Simulation summary

Compound & Space group & System & Theory & Result \\
\hline
Ba$_{2}$ZrO$_{3}$ (barium zirconium oxide) & Immm, no. 71 & (101) surface & r²SCAN+rVV10 & surface energy σ 0.86 J m⁻² \\
In$_{31}$MoTe$_{16}$S$_{32}$ & Cm, no. 8 & - & r²SCAN+rVV10 & bulk modulus B 20 GPa \\